Relaxed structures from a DFT study of Ir at the Σ19 (116)[1-10] symmetric tilt grain boundary in bcc Mo

They can include metastable forms and reference structures, such as a clean host or a free molecule. Learned potentials proposed many of the starting structures, and made any amorphous part.

A periodic cell (IrMo108), relaxed in r2SCAN with the first 14 atoms held:
109
Lattice="4.4559 6.867 0 -4.4559 6.867 0 0 0 28.1963" pbc="T T T"
Mo 1.114 2.808 0.49
Mo -1.114 4.983 0.503
Mo 1.114 9.675 0.49
Mo -1.114 11.85 0.503
Mo -3.342 7.111 1.03
Mo 1.114 7.111 1.03
Mo -1.114 2.448 1.872
Mo -1.114 9.315 1.872
Mo -1.114 6.894 26.593
Mo 3.342 6.894 26.593
Mo 1.114 4.845 27.133
Mo 1.114 11.712 27.133
Mo -1.114 2.544 27.307
Mo -1.114 9.411 27.307
Mo 1.112 4.703 2.188
Mo 1.111 11.571 2.188
Mo -1.117 6.807 2.62
Mo 3.339 6.808 2.62
Mo 1.111 2.084 3.305
Mo 1.111 8.951 3.304
Mo -1.118 4.302 3.717
Mo -1.118 11.169 3.717
Mo -3.347 6.454 4.205
Mo 1.109 6.453 4.205
Mo -1.119 1.744 4.78
Mo -1.119 8.611 4.783
Mo 1.108 3.93 5.252
Mo 1.108 10.798 5.253
Mo -1.121 6.103 5.733
Mo 3.335 6.101 5.73
Mo -3.349 8.258 6.283
Mo 1.107 8.258 6.28
Mo -1.121 3.569 6.779
Mo -1.123 10.43 6.776
Mo -3.35 5.736 7.274
Mo 1.105 5.737 7.276
Mo -1.125 7.894 7.812
Mo 3.335 7.897 7.803
Mo 1.104 3.205 8.306
Mo 1.106 10.071 8.306
Mo -1.122 5.38 8.802
Mo 3.333 5.372 8.791
Mo -3.354 7.546 9.318
Mo 1.104 7.547 9.312
Mo -1.123 2.853 9.848
Mo -1.126 9.7 9.841
Mo 1.102 5.028 10.3
Mo 1.103 11.885 10.289
Mo 3.329 7.196 10.844
Mo -1.124 7.184 10.867
Mo 1.102 2.467 11.371
Mo 1.107 9.329 11.367
Mo -1.136 4.711 11.821
Mo -1.132 11.547 11.787
Mo 1.183 6.875 12.339
Mo -3.46 6.86 12.365
Mo -1.131 2.078 12.967
Mo -1.129 8.844 12.967
Mo 1.143 4.326 13.206
Mo 1.066 11.175 13.204
Mo 1.063 1.936 14.613
Mo -1.113 4.034 14.614
Ir 0.165 6.431 14.621
Mo -2.272 6.507 14.613
Mo 1.179 8.824 14.621
Mo -1.117 10.835 14.602
Mo 3.427 6.564 15.099
Mo 1.169 4.358 16.027
Mo 1.073 11.192 16.037
Mo -1.115 2.14 16.33
Mo -1.119 8.877 16.293
Mo -3.432 6.891 16.891
Mo 1.199 6.91 16.901
Mo -1.116 4.769 17.419
Mo -1.114 11.58 17.46
Mo 1.121 2.526 17.885
Mo 1.117 9.385 17.892
Mo -1.113 7.241 18.395
Mo 3.346 7.248 18.396
Mo 1.12 5.085 18.947
Mo 1.116 11.936 18.963
Mo -1.11 2.917 19.408
Mo -1.113 9.761 19.413
Mo -3.341 7.61 19.932
Mo 1.117 7.608 19.934
Mo -1.111 5.447 20.443
Mo 3.345 5.441 20.447
Mo 1.116 3.282 20.954
Mo 1.117 10.149 20.955
Mo -1.114 7.971 21.438
Mo 3.345 7.972 21.44
Mo -3.338 5.821 21.992
Mo 1.115 5.822 21.99
Mo -1.111 3.65 22.471
Mo -1.113 10.513 22.472
Mo -3.341 8.346 22.97
Mo 1.116 8.346 22.972
Mo -1.112 6.182 23.496
Mo 3.343 6.181 23.498
Mo 1.116 4.024 24.018
Mo 1.115 10.89 24.017
Mo -1.112 1.819 24.445
Mo -1.112 8.687 24.444
Mo 1.116 6.549 25.064
Mo -3.341 6.55 25.065
Mo -1.113 4.416 25.532
Mo -1.112 11.283 25.532
Mo 1.114 2.176 25.942
Mo 1.115 9.042 25.944

A periodic cell (IrMo107), relaxed in r2SCAN with the first 14 atoms held:
108
Lattice="4.4559 6.867 0 -4.4559 6.867 0 0 0 28.1963" pbc="T T T"
Mo 1.114 2.808 0.49
Mo -1.114 4.983 0.503
Mo 1.114 9.675 0.49
Mo -1.114 11.85 0.503
Mo -3.342 7.111 1.03
Mo 1.114 7.111 1.03
Mo -1.114 2.448 1.872
Mo -1.114 9.315 1.872
Mo -1.114 6.894 26.593
Mo 3.342 6.894 26.593
Mo 1.114 4.845 27.133
Mo 1.114 11.712 27.133
Mo -1.114 2.544 27.307
Mo -1.114 9.411 27.307
Mo 1.114 4.703 2.204
Mo 1.114 11.57 2.204
Mo -1.115 6.81 2.644
Mo 3.341 6.809 2.646
Mo 1.114 2.087 3.324
Mo 1.113 8.954 3.324
Mo -1.115 4.299 3.743
Mo -1.115 11.168 3.743
Mo -3.344 6.455 4.236
Mo 1.113 6.455 4.235
Mo -1.115 1.744 4.812
Mo -1.114 8.613 4.812
Mo 1.113 3.931 5.289
Mo 1.113 10.798 5.289
Mo -1.115 6.103 5.772
Mo 3.341 6.101 5.776
Mo -3.344 8.257 6.323
Mo 1.113 8.257 6.323
Mo -1.115 3.563 6.828
Mo -1.115 10.435 6.826
Mo -3.343 5.738 7.322
Mo 1.112 5.738 7.322
Mo -1.115 7.895 7.866
Mo 3.341 7.891 7.873
Mo 1.113 3.204 8.361
Mo 1.112 10.071 8.361
Mo -1.116 5.38 8.84
Mo 3.34 5.374 8.87
Mo -3.347 7.543 9.391
Mo 1.117 7.544 9.391
Mo -1.115 2.836 9.916
Mo -1.115 9.712 9.911
Mo 1.108 5.037 10.355
Mo 1.116 11.904 10.355
Mo -1.115 7.184 10.938
Mo 3.34 7.171 10.978
Mo 1.118 2.462 11.442
Mo 1.107 9.329 11.442
Mo -1.116 4.705 11.822
Mo -1.116 11.545 11.897
Mo -3.33 6.855 12.517
Mo 1.098 6.856 12.518
Mo -1.116 8.872 13.01
Mo -1.116 2.026 13.051
Mo 1.111 4.355 13.241
Mo 1.112 11.223 13.24
Mo 1.146 1.923 14.607
Mo -1.116 4.059 14.586
Mo 1.078 8.791 14.607
Ir -1.116 10.919 14.644
Mo 3.339 6.654 14.996
Mo -1.118 6.634 15.117
Mo 1.076 4.429 15.967
Mo 1.147 11.295 15.967
Mo -1.116 2.165 16.287
Mo -1.116 8.981 16.3
Mo -3.357 6.922 16.699
Mo 1.124 6.923 16.7
Mo -1.116 4.786 17.425
Mo -1.116 11.63 17.354
Mo 1.113 2.563 17.819
Mo 1.109 9.431 17.819
Mo -1.117 7.269 18.334
Mo 3.339 7.268 18.295
Mo 1.111 5.117 18.891
Mo 1.113 11.985 18.891
Mo -1.116 2.932 19.37
Mo -1.116 9.803 19.366
Mo -3.348 7.628 19.849
Mo 1.116 7.628 19.849
Mo -1.116 5.477 20.412
Mo 3.34 5.47 20.382
Mo 1.115 3.303 20.904
Mo 1.109 10.17 20.903
Mo -1.116 7.996 21.399
Mo 3.34 7.993 21.394
Mo -3.343 5.842 21.95
Mo 1.112 5.842 21.949
Mo -1.116 3.666 22.438
Mo -1.116 10.536 22.437
Mo -3.344 8.36 22.932
Mo 1.113 8.36 22.932
Mo -1.115 6.197 23.47
Mo 3.341 6.195 23.464
Mo 1.113 4.035 23.988
Mo 1.114 10.902 23.989
Mo -1.115 1.83 24.424
Mo -1.115 8.7 24.423
Mo -3.343 6.559 25.04
Mo 1.114 6.559 25.04
Mo -1.114 4.424 25.518
Mo -1.114 11.292 25.518
Mo 1.114 2.182 25.924
Mo 1.113 9.048 25.925

A periodic cell (IrMo107), relaxed in r2SCAN with the first 14 atoms held:
108
Lattice="4.4559 6.867 0 -4.4559 6.867 0 0 0 28.1963" pbc="T T T"
Mo 1.114 2.808 0.49
Mo -1.114 4.983 0.503
Mo 1.114 9.675 0.49
Mo -1.114 11.85 0.503
Mo -3.342 7.111 1.03
Mo 1.114 7.111 1.03
Mo -1.114 2.448 1.872
Mo -1.114 9.315 1.872
Mo -1.114 6.894 26.593
Mo 3.342 6.894 26.593
Mo 1.114 4.845 27.133
Mo 1.114 11.712 27.133
Mo -1.114 2.544 27.307
Mo -1.114 9.411 27.307
Mo 1.114 4.692 2.204
Mo 1.114 11.557 2.204
Mo -1.114 6.795 2.642
Mo 3.341 6.795 2.642
Mo 1.114 2.062 3.318
Mo 1.114 8.925 3.317
Mo -1.115 4.273 3.741
Mo -1.114 11.14 3.742
Mo -3.343 6.424 4.229
Mo 1.114 6.421 4.235
Mo -1.113 8.57 4.807
Mo 3.341 8.57 4.807
Mo 1.115 3.886 5.284
Mo 1.115 10.751 5.283
Mo -1.114 6.052 5.765
Mo 3.342 6.052 5.766
Mo -3.342 8.202 6.315
Mo 1.114 8.198 6.32
Mo -1.111 3.504 6.82
Mo -1.117 10.372 6.819
Mo -3.342 5.677 7.302
Mo 1.114 5.67 7.331
Mo -1.109 7.82 7.867
Mo 3.338 7.821 7.867
Mo 1.114 9.991 8.346
Mo 1.114 3.127 8.351
Mo -1.113 5.301 8.835
Mo 3.341 5.301 8.835
Mo -3.341 7.449 9.364
Mo 1.115 7.449 9.406
Mo -1.111 2.743 9.904
Mo -1.116 9.61 9.904
Mo 1.114 11.824 10.3
Mo 1.114 4.932 10.368
Mo -1.096 7.08 10.991
Mo 3.325 7.08 10.991
Mo 1.114 2.274 11.403
Mo 1.114 9.203 11.428
Mo -1.161 4.595 11.783
Mo -1.067 11.462 11.783
Mo -3.341 6.774 12.533
Mo 1.115 6.77 12.639
Mo -1.096 1.995 13.079
Ir 1.114 4.173 13.082
Mo -1.132 8.861 13.08
Mo 1.114 11.071 13.167
Mo -1.104 4.227 14.522
Mo -1.124 11.095 14.521
Mo 1.115 1.939 14.643
Mo 1.114 8.844 14.622
Mo -1.148 6.757 15.182
Mo 3.374 6.758 15.181
Mo 1.114 4.553 15.858
Mo 1.114 11.427 15.941
Mo -1.11 2.322 16.282
Mo -1.119 9.19 16.282
Mo 1.114 7.044 16.723
Mo -3.342 7.05 16.759
Mo -1.116 4.898 17.385
Mo -1.113 11.765 17.385
Mo 1.113 2.694 17.809
Mo 1.113 9.552 17.812
Mo -1.11 7.392 18.324
Mo 3.336 7.392 18.324
Mo -3.342 5.224 18.895
Mo 1.113 5.219 18.862
Mo -1.113 3.039 19.365
Mo -1.114 9.906 19.365
Mo 1.114 7.725 19.849
Mo -3.342 7.727 19.857
Mo -1.114 5.563 20.4
Mo 3.342 5.564 20.4
Mo 1.114 3.388 20.899
Mo 1.114 10.252 20.899
Mo -1.114 8.075 21.4
Mo 3.342 8.075 21.4
Mo -3.342 5.915 21.949
Mo 1.114 5.914 21.942
Mo -1.113 3.735 22.436
Mo -1.114 10.602 22.436
Mo -3.342 8.423 22.931
Mo 1.114 8.422 22.93
Mo -1.113 6.249 23.469
Mo 3.342 6.249 23.469
Mo 1.114 4.082 23.986
Mo 1.115 10.948 23.986
Mo -1.113 1.873 24.422
Mo -1.114 8.741 24.422
Mo -3.341 6.588 25.044
Mo 1.114 6.587 25.041
Mo -1.113 4.449 25.52
Mo -1.113 11.316 25.52
Mo 1.114 2.205 25.923
Mo 1.113 9.072 25.923

A periodic cell (IrMo108), relaxed in r2SCAN with the first 14 atoms held:
109
Lattice="4.4559 6.867 0 -4.4559 6.867 0 0 0 28.1963" pbc="T T T"
Mo 1.114 2.808 0.49
Mo -1.114 4.983 0.503
Mo 1.114 9.675 0.49
Mo -1.114 11.85 0.503
Mo -3.342 7.111 1.03
Mo 1.114 7.111 1.03
Mo -1.114 2.448 1.872
Mo -1.114 9.315 1.872
Mo -1.114 6.894 26.593
Mo 3.342 6.894 26.593
Mo 1.114 4.845 27.133
Mo 1.114 11.712 27.133
Mo -1.114 2.544 27.307
Mo -1.114 9.411 27.307
Mo 1.115 4.698 2.181
Mo 1.115 11.565 2.181
Mo -1.114 6.8 2.607
Mo 3.342 6.799 2.609
Mo 1.113 2.068 3.294
Mo 1.115 8.935 3.294
Mo -1.114 4.289 3.706
Mo -1.114 11.157 3.703
Mo -3.343 6.436 4.194
Mo 1.115 6.436 4.194
Mo -1.113 1.724 4.762
Mo -1.113 8.588 4.765
Mo 1.115 3.906 5.236
Mo 1.115 10.773 5.236
Mo -1.113 6.072 5.71
Mo 3.342 6.077 5.71
Mo -3.34 8.224 6.265
Mo 1.113 8.223 6.266
Mo -1.113 10.401 6.749
Mo -1.113 3.53 6.756
Mo -3.339 5.701 7.252
Mo 1.112 5.701 7.252
Mo -1.113 7.855 7.779
Mo 3.343 7.856 7.771
Mo 1.111 3.156 8.28
Mo 1.119 10.023 8.28
Mo -1.113 5.328 8.759
Mo 3.344 5.328 8.752
Mo -3.341 7.49 9.303
Mo 1.117 7.49 9.303
Mo -1.113 2.801 9.816
Mo -1.112 9.627 9.776
Mo 1.12 4.982 10.261
Mo 1.111 11.85 10.262
Mo -1.112 7.137 10.821
Mo 3.343 7.157 10.753
Mo 1.111 2.395 11.368
Mo 1.119 9.263 11.369
Mo -1.112 11.34 11.661
Mo -1.113 4.646 11.759
Mo -3.224 6.853 12.387
Mo 1 6.853 12.386
Mo -1.114 2.103 12.96
Mo -1.113 8.846 13.099
Mo 1.139 4.289 13.169
Mo 1.09 11.155 13.17
Ir 3.344 6.364 13.325
Mo 1.099 1.9 14.628
Mo -1.114 4.133 14.563
Mo 1.128 8.767 14.63
Mo -1.115 10.918 14.627
Mo -1.117 6.646 15.221
Mo 3.34 6.605 15.678
Mo 1.106 4.407 16.011
Mo 1.12 11.274 16.011
Mo -1.115 9.041 16.343
Mo -1.116 2.231 16.382
Mo -3.309 6.944 16.877
Mo 1.075 6.944 16.877
Mo -1.116 4.782 17.456
Mo -1.116 11.624 17.521
Mo 1.111 2.588 17.901
Mo 1.113 9.455 17.902
Mo -1.116 7.297 18.404
Mo 3.34 7.322 18.501
Mo 1.107 5.134 18.974
Mo 1.118 12.001 18.974
Mo -1.116 2.958 19.446
Mo -1.115 9.814 19.445
Mo -3.34 7.647 19.94
Mo 1.108 7.647 19.94
Mo -1.116 5.488 20.467
Mo 3.34 5.488 20.484
Mo 1.112 3.315 20.969
Mo 1.113 10.182 20.969
Mo -1.115 8.012 21.46
Mo 3.341 8.016 21.484
Mo -3.342 5.859 22.008
Mo 1.112 5.859 22.008
Mo -1.114 3.683 22.493
Mo -1.115 10.549 22.494
Mo -3.34 8.375 22.982
Mo 1.111 8.376 22.982
Mo -1.114 6.207 23.51
Mo 3.342 6.208 23.515
Mo 1.114 4.047 24.026
Mo 1.113 10.914 24.027
Mo -1.114 1.841 24.46
Mo -1.114 8.706 24.456
Mo -3.342 6.565 25.073
Mo 1.114 6.565 25.073
Mo -1.113 4.432 25.544
Mo -1.113 11.297 25.545
Mo 1.115 2.187 25.948
Mo 1.113 9.054 25.948

A periodic cell (IrMo108), relaxed in r2SCAN with the first 14 atoms held:
109
Lattice="4.4559 6.867 0 -4.4559 6.867 0 0 0 28.1963" pbc="T T T"
Mo 1.114 2.808 0.49
Mo -1.114 4.983 0.503
Mo 1.114 9.675 0.49
Mo -1.114 11.85 0.503
Mo -3.342 7.111 1.03
Mo 1.114 7.111 1.03
Mo -1.114 2.448 1.872
Mo -1.114 9.315 1.872
Mo -1.114 6.894 26.593
Mo 3.342 6.894 26.593
Mo 1.114 4.845 27.133
Mo 1.114 11.712 27.133
Mo -1.114 2.544 27.307
Mo -1.114 9.411 27.307
Mo 1.113 4.696 2.182
Mo 1.113 11.565 2.182
Mo -1.115 6.799 2.613
Mo 3.34 6.798 2.613
Mo 1.113 2.066 3.293
Mo 1.113 8.934 3.292
Mo -1.115 4.286 3.71
Mo -1.116 11.153 3.711
Mo -3.344 6.433 4.196
Mo 1.112 6.434 4.193
Mo -1.115 1.718 4.77
Mo -1.117 8.585 4.77
Mo 1.112 3.903 5.237
Mo 1.112 10.771 5.239
Mo -1.117 6.072 5.718
Mo 3.34 6.072 5.717
Mo -3.345 8.22 6.265
Mo 1.111 8.224 6.252
Mo -1.117 3.522 6.763
Mo -1.116 10.39 6.763
Mo 1.111 5.695 7.246
Mo -3.344 5.692 7.257
Mo -1.118 7.845 7.792
Mo 3.341 7.845 7.792
Mo 1.111 3.147 8.279
Mo 1.111 10.024 8.287
Mo -1.119 5.326 8.766
Mo 3.341 5.326 8.766
Mo 1.112 7.505 9.25
Mo -3.344 7.481 9.304
Mo -1.122 2.778 9.825
Mo -1.111 9.646 9.825
Mo 1.112 4.95 10.228
Mo 1.111 11.837 10.288
Mo -1.131 7.118 10.846
Mo 3.354 7.118 10.846
Mo 1.111 2.334 11.326
Mo 1.111 9.281 11.359
Mo -1.13 4.592 11.743
Mo -1.104 11.459 11.745
Mo 1.107 6.804 12.138
Mo -3.343 6.795 12.453
Mo -1.136 2.011 13.018
Mo -1.097 8.881 13.02
Mo 1.11 4.108 13.076
Mo 1.112 11.162 13.211
Mo 1.114 1.862 14.531
Ir 1.129 6.238 14.476
Mo -1.073 4.154 14.582
Mo -1.157 11.021 14.582
Mo 1.114 8.865 14.664
Mo -1.287 6.717 15.265
Mo 3.529 6.718 15.261
Mo 1.115 11.33 16.003
Mo 1.111 4.288 16.083
Mo -1.113 2.217 16.34
Mo -1.114 9.084 16.339
Mo -3.339 6.963 16.896
Mo 1.113 6.991 16.982
Mo -1.109 4.798 17.471
Mo -1.119 11.665 17.47
Mo 1.115 2.572 17.945
Mo 1.114 9.479 17.902
Mo -1.112 7.304 18.404
Mo 3.339 7.304 18.402
Mo 1.114 5.135 18.976
Mo 1.114 12.001 18.974
Mo -1.119 2.957 19.442
Mo -1.107 9.825 19.442
Mo -3.341 7.656 19.947
Mo 1.115 7.658 19.96
Mo -1.115 5.494 20.466
Mo 3.344 5.494 20.465
Mo 1.114 3.325 20.974
Mo 1.114 10.188 20.968
Mo -1.115 8.013 21.455
Mo 3.343 8.013 21.455
Mo -3.342 5.859 22.009
Mo 1.115 5.863 22.008
Mo -1.113 3.685 22.49
Mo -1.114 10.552 22.49
Mo -3.341 8.379 22.985
Mo 1.115 8.381 22.989
Mo -1.112 6.21 23.509
Mo 3.342 6.21 23.509
Mo 1.115 4.05 24.03
Mo 1.115 10.916 24.027
Mo -1.113 1.842 24.452
Mo -1.113 8.709 24.452
Mo -3.341 6.566 25.076
Mo 1.115 6.566 25.073
Mo -1.112 4.432 25.541
Mo -1.113 11.298 25.541
Mo 1.114 2.188 25.949
Mo 1.114 9.054 25.95

A periodic cell (IrMo107), relaxed in r2SCAN with the first 14 atoms held:
108
Lattice="4.4559 6.867 0 -4.4559 6.867 0 0 0 28.1963" pbc="T T T"
Mo 1.114 2.808 0.49
Mo -1.114 4.983 0.503
Mo 1.114 9.675 0.49
Mo -1.114 11.85 0.503
Mo -3.342 7.111 1.03
Mo 1.114 7.111 1.03
Mo -1.114 2.448 1.872
Mo -1.114 9.315 1.872
Mo -1.114 6.894 26.593
Mo 3.342 6.894 26.593
Mo 1.114 4.845 27.133
Mo 1.114 11.712 27.133
Mo -1.114 2.544 27.307
Mo -1.114 9.411 27.307
Mo 1.113 4.704 2.201
Mo 1.113 11.57 2.201
Mo -1.115 6.811 2.64
Mo 3.34 6.81 2.64
Mo 1.113 2.09 3.321
Mo 1.113 8.955 3.322
Mo -1.116 4.303 3.738
Mo -1.116 11.17 3.738
Mo -3.345 6.458 4.229
Mo 1.112 6.458 4.231
Mo -1.116 1.75 4.806
Mo -1.116 8.616 4.806
Mo 1.112 3.934 5.282
Mo 1.112 10.802 5.281
Mo -1.116 6.108 5.765
Mo 3.339 6.108 5.765
Mo -3.345 8.265 6.315
Mo 1.111 8.263 6.324
Mo -1.118 3.573 6.817
Mo -1.117 10.44 6.817
Mo -3.346 5.748 7.312
Mo 1.11 5.743 7.319
Mo -1.114 7.901 7.858
Mo 3.335 7.901 7.858
Mo 1.11 3.201 8.346
Mo 1.11 10.083 8.35
Mo -1.115 5.388 8.846
Mo 3.336 5.388 8.846
Mo -3.345 7.555 9.371
Mo 1.111 7.552 9.389
Mo -1.118 2.854 9.907
Mo -1.117 9.721 9.907
Mo 1.11 5.035 10.319
Mo 1.11 11.934 10.331
Mo -1.119 7.195 10.928
Mo 3.341 7.195 10.926
Mo 1.111 2.478 11.445
Mo 1.111 9.386 11.412
Mo -1.119 4.723 11.842
Mo -1.117 11.59 11.842
Mo -3.345 6.874 12.468
Ir 1.112 6.904 12.498
Mo -1.156 1.982 13.025
Mo -1.079 8.85 13.025
Mo 1.11 4.41 13.223
Mo 1.111 11.211 13.213
Mo 1.112 1.861 14.597
Mo -1.116 4.004 14.581
Mo -1.117 10.871 14.58
Mo 1.111 8.72 14.651
Mo -1.1 6.573 15.121
Mo 3.322 6.574 15.121
Mo 1.112 4.365 15.971
Mo 1.111 11.248 15.971
Mo -1.123 2.122 16.295
Mo -1.108 8.989 16.295
Mo -3.344 6.892 16.723
Mo 1.112 6.886 16.75
Mo -1.115 4.753 17.408
Mo -1.117 11.62 17.408
Mo 1.112 2.534 17.831
Mo 1.112 9.412 17.842
Mo -1.116 7.254 18.324
Mo 3.34 7.253 18.324
Mo 1.113 5.098 18.902
Mo 1.113 11.97 18.901
Mo -1.116 2.915 19.377
Mo -1.114 9.782 19.376
Mo -3.343 7.612 19.861
Mo 1.113 7.612 19.865
Mo -1.116 5.459 20.407
Mo 3.342 5.459 20.407
Mo 1.113 3.289 20.913
Mo 1.113 10.157 20.916
Mo -1.115 7.982 21.405
Mo 3.342 7.982 21.405
Mo -3.342 5.831 21.956
Mo 1.113 5.832 21.956
Mo -1.114 3.657 22.445
Mo -1.115 10.524 22.445
Mo -3.342 8.352 22.939
Mo 1.113 8.352 22.94
Mo -1.114 6.187 23.472
Mo 3.342 6.187 23.472
Mo 1.114 4.028 23.994
Mo 1.114 10.895 23.994
Mo -1.114 1.825 24.427
Mo -1.114 8.691 24.427
Mo -3.342 6.554 25.044
Mo 1.114 6.553 25.044
Mo -1.114 4.42 25.521
Mo -1.114 11.287 25.521
Mo 1.114 2.178 25.928
Mo 1.114 9.045 25.928

A periodic cell (IrMo107), relaxed in r2SCAN with the first 14 atoms held:
108
Lattice="4.4559 6.867 0 -4.4559 6.867 0 0 0 28.1963" pbc="T T T"
Mo 1.114 2.808 0.49
Mo -1.114 4.983 0.503
Mo 1.114 9.675 0.49
Mo -1.114 11.85 0.503
Mo -3.342 7.111 1.03
Mo 1.114 7.111 1.03
Mo -1.114 2.448 1.872
Mo -1.114 9.315 1.872
Mo -1.114 6.894 26.593
Mo 3.342 6.894 26.593
Mo 1.114 4.845 27.133
Mo 1.114 11.712 27.133
Mo -1.114 2.544 27.307
Mo -1.114 9.411 27.307
Mo 1.114 4.685 2.202
Mo 1.115 11.552 2.202
Mo -1.114 6.787 2.638
Mo 3.342 6.786 2.638
Mo 1.114 2.046 3.314
Mo 1.114 8.913 3.314
Mo -1.114 4.259 3.738
Mo -1.114 11.126 3.737
Mo -3.342 6.405 4.228
Mo 1.114 6.405 4.229
Mo -1.113 8.55 4.801
Mo 3.342 8.55 4.8
Mo 1.115 3.863 5.278
Mo 1.115 10.73 5.278
Mo -1.114 6.029 5.761
Mo 3.342 6.029 5.76
Mo -3.341 8.172 6.312
Mo 1.114 8.173 6.312
Mo -1.114 3.475 6.808
Mo -1.114 10.341 6.81
Mo -3.34 5.641 7.308
Mo 1.113 5.641 7.308
Mo -1.113 7.783 7.857
Mo 3.343 7.785 7.854
Mo 1.113 3.085 8.343
Mo 1.115 9.951 8.343
Mo -1.114 5.265 8.824
Mo 3.343 5.26 8.82
Mo -3.34 7.409 9.381
Mo 1.115 7.408 9.381
Mo -1.112 2.697 9.88
Mo -1.113 9.553 9.886
Mo 1.116 4.902 10.314
Mo 1.115 11.769 10.314
Mo -1.112 7.028 10.98
Mo 3.344 7.021 10.956
Mo 1.108 2.255 11.417
Mo 1.122 9.122 11.417
Mo -1.113 4.522 11.766
Mo -1.113 11.36 11.756
Mo -3.367 6.683 12.561
Mo 1.141 6.683 12.56
Mo -1.113 1.925 13.063
Mo 1.113 4.102 13.145
Mo -1.113 8.8 13.098
Mo 1.116 10.969 13.145
Mo -1.113 4.242 14.533
Mo -1.113 11.192 14.523
Mo 1.085 1.951 14.663
Mo 1.145 8.818 14.662
Mo -1.114 6.792 15.224
Ir 3.34 6.837 15.206
Mo 1.114 4.607 15.906
Mo 1.116 11.473 15.906
Mo -1.113 2.411 16.315
Mo -1.113 9.233 16.269
Mo -3.334 7.09 16.766
Mo 1.106 7.09 16.767
Mo -1.114 4.951 17.399
Mo -1.113 11.794 17.411
Mo 1.115 2.729 17.815
Mo 1.113 9.596 17.815
Mo -1.114 7.429 18.341
Mo 3.342 7.43 18.321
Mo -3.343 5.256 18.881
Mo 1.115 5.256 18.881
Mo -1.114 3.073 19.374
Mo -1.114 9.927 19.373
Mo -3.344 7.755 19.861
Mo 1.118 7.755 19.861
Mo -1.113 5.592 20.405
Mo 3.342 5.588 20.398
Mo 1.114 3.413 20.907
Mo 1.114 10.28 20.907
Mo -1.114 8.1 21.406
Mo 3.342 8.098 21.396
Mo -3.342 5.936 21.951
Mo 1.115 5.936 21.951
Mo -1.113 3.755 22.442
Mo -1.114 10.62 22.44
Mo -3.341 8.44 22.934
Mo 1.114 8.441 22.935
Mo -1.113 6.264 23.473
Mo 3.342 6.264 23.471
Mo 1.115 4.094 23.991
Mo 1.115 10.962 23.991
Mo -1.114 1.885 24.422
Mo -1.113 8.754 24.424
Mo -3.342 6.597 25.046
Mo 1.115 6.597 25.046
Mo -1.113 4.455 25.522
Mo -1.113 11.322 25.522
Mo 1.112 2.212 25.924
Mo 1.115 9.079 25.924

A slab (IrMo108), relaxed in r2SCAN with the first 14 atoms held:
109
Lattice="4.4559 6.867 0 -4.4559 6.867 0 0 0 39.98" pbc="T T F"
Mo -1.113 6.954 18.646
Mo 3.343 6.954 18.646
Mo 1.115 4.88 19.193
Mo 1.115 11.747 19.193
Mo -1.113 2.616 19.312
Mo -1.113 9.483 19.312
Mo 1.115 2.745 20.704
Mo -1.113 4.949 20.741
Mo 1.115 9.612 20.704
Mo -1.113 11.816 20.741
Mo -3.341 7.062 21.288
Mo 1.115 7.062 21.288
Mo -1.113 2.389 22.086
Mo -1.113 9.256 22.086
Ir 1.115 6.332 6.178
Mo -1.11 4.235 6.487
Mo -1.116 11.102 6.487
Mo 1.115 8.83 6.895
Mo 1.115 1.845 7.017
Mo -1.155 6.579 7.36
Mo 3.385 6.579 7.36
Mo 1.115 4.349 7.798
Mo 1.115 11.343 7.781
Mo -1.127 2.303 8.281
Mo -1.099 9.17 8.281
Mo 1.115 7 8.838
Mo -3.341 6.99 8.855
Mo -1.115 4.83 9.391
Mo -1.11 11.697 9.391
Mo 1.115 2.656 9.927
Mo 1.115 9.527 9.862
Mo -1.113 7.351 10.383
Mo 3.343 7.351 10.383
Mo -3.341 5.178 10.893
Mo 1.115 5.175 10.874
Mo -1.113 3.003 11.397
Mo -1.113 9.87 11.397
Mo -3.341 7.702 11.93
Mo 1.115 7.705 11.907
Mo -1.111 5.541 12.439
Mo 3.341 5.541 12.439
Mo 1.115 10.246 12.944
Mo 1.115 3.382 12.965
Mo -1.114 8.068 13.431
Mo 3.344 8.068 13.431
Mo -3.341 5.911 13.98
Mo 1.115 5.91 13.972
Mo -1.114 3.738 14.468
Mo -1.111 10.605 14.468
Mo -3.341 8.427 14.966
Mo 1.115 8.427 14.961
Mo -1.113 6.262 15.51
Mo 3.343 6.262 15.51
Mo 1.115 4.109 16.027
Mo 1.115 10.974 16.021
Mo -1.114 1.896 16.447
Mo -1.112 8.763 16.447
Mo -3.341 6.623 17.09
Mo 1.115 6.624 17.086
Mo -1.113 4.499 17.546
Mo -1.113 11.366 17.546
Mo 1.115 2.256 17.936
Mo 1.115 9.123 17.936
Mo 1.115 4.636 22.433
Mo 1.115 11.503 22.432
Mo -1.113 6.748 22.875
Mo 3.343 6.748 22.875
Mo 1.115 2.021 23.544
Mo 1.115 8.888 23.545
Mo -1.113 4.237 23.96
Mo -1.113 11.104 23.96
Mo -3.341 6.386 24.46
Mo 1.115 6.386 24.46
Mo -1.113 8.545 25.034
Mo 3.343 8.545 25.034
Mo 1.115 3.864 25.513
Mo 1.115 10.731 25.513
Mo -1.113 6.035 26.004
Mo 3.343 6.035 26.004
Mo -3.341 8.193 26.546
Mo 1.115 8.193 26.546
Mo -1.113 3.505 27.029
Mo -1.113 10.372 27.029
Mo -3.341 5.667 27.539
Mo 1.115 5.667 27.539
Mo -1.113 7.827 28.076
Mo 3.343 7.827 28.076
Mo 1.115 3.128 28.585
Mo 1.115 9.995 28.585
Mo -1.113 5.306 29.097
Mo 3.343 5.306 29.097
Mo -3.341 7.477 29.575
Mo 1.115 7.477 29.575
Mo -1.113 2.789 30.085
Mo -1.113 9.656 30.085
Mo 1.115 4.957 30.584
Mo 1.115 11.824 30.584
Mo -1.113 7.116 31.167
Mo 3.343 7.116 31.167
Mo 1.115 2.429 31.706
Mo 1.115 9.296 31.706
Mo -1.113 4.548 32.185
Mo -1.113 11.415 32.185
Mo -3.341 6.637 32.557
Mo 1.115 6.637 32.557
Mo -1.113 2.053 32.984
Mo -1.113 8.92 32.984
Mo 1.115 4.291 33.481
Mo 1.115 11.158 33.481
